{"compound": "Pt2Al3", "space_group": "P-3m1", "system": "0.2 at.% excess Al", "method": "RPBE + transition-state theory with r2SCAN vibrations", "remark": "the same calculation in r2SCAN missed its lab check on diffusion in compounds; a lower path may exist", "local Arrhenius slope −kB ∂ln D/∂(1/T) at 300 °C for net-transport, non-tracer D of Pt within the basal plane [eV]": 2.30, "log10 D of Pt (D in cm²/s, net transport, not tracer) at 100 °C, perpendicular to the c axis": -35.3, "log10 D of Pt (D in cm²/s, net transport, not tracer) at 300 °C, perpendicular to the c axis": -24.4, "log10 D of Pt (D in cm²/s, net transport, not tracer) at 400 °C, perpendicular to the c axis": -21.4}